DFT results

rev-vdW-DF2 with HSE06 band edges predicts that a Gd_Hf center in HZO [P21] (ordered alloy, elemental reference states for all atomic chemical potentials) (remark: the guest's 4f shell is frozen; not checked against measurements) has a formation energy with the Fermi level at midgap of 1.00 eV and a stable charge state q at midgap EF of -1 e.